Formula; Symmetry; System; Method; Defect's donor level, below the conduction-band bottom [eV]; Defect's acceptor level, above the valence-band top [eV]; Defect's deepest level, from the nearer band edge [eV]
Bi2O6S; C2/c; Li interstitial (Li_i); r2SCAN, against HSE06's band edges; 0.58; 3.46; 0.58